Simulation summary

Task: estimate the r2SCAN result for Al₂CaO₄ (P2₁/m, No. 11).
Answer: static dielectric constant ε_0 9.8